Calculations on Nb9O [P-3m1] with r²SCAN yield a theoretical VBM–CBM gap of 0.0 eV.